DFT results

According to RPBE, a (001)-oriented Ag$_3$Po$_2$ surface [Pmma] (slab: large) has an adsorption energy of S by RPBE of 0.82 eV. At the r²SCAN+rVV10 level, cobalt oxyhydroxide (CoO$_2$H) [P6$_3$/mmc] shows a calculated least direct gap of 1.80 eV. According to PBEsol, HfZr3C4 [Pm-3m] has a shear modulus of 175 GPa and a Young's modulus of 423 GPa. According to r2SCAN, FeCoAlB (iron cobalt aluminum boride) [F-43m] has a density of 6.77 g/cm³, an energy above competing phases of 500 meV/atom, a cohesive energy of 4.70 eV/atom and a states at Fermi level of 0.43 per eV per atom. According to r2SCAN, AgZn$_2$GaO$_4$ (silver zinc gallium oxide) [I-42m] has a formation energy of -1.4 eV per atom. At the HSE06 level, BaLa$_2$CdSe$_5$ (barium lanthanum cadmium selenide) [I4/mcm] shows a calculated band gap of 1.4 eV. According to r2SCAN, the (010) surface of Al5Si18C20PN4 [Pm] has a surface energy of 2.9 J/m². At the r2SCAN level, iridium oxide (IrO$_2$) [Pa-3] shows an elongation of the equilibrium shape of 1, a flatness of the equilibrium shape of 1, a mean surface energy of the equilibrium shape of 1.92 J/m², a formation energy of a 5 nm particle of -0.715 eV per atom and a sphericity of the equilibrium shape of 0.92.